formula; symmetry; method; result
Li3SmTl4; Cmcm, no. 63; DFT-r2SCAN; volume 22.8 Å³ per atom
NbV5Ge2C; Amm2, no. 38; DFT-r2SCAN; volume 13.0 Å³ per atom
Ti3InB4; P-6m2, no. 187; DFT-PBE; bulk modulus 174 GPa
KYCu2O4; P4/mmm; DFT-r2SCAN; net magnetic moment 0.00 μB per atom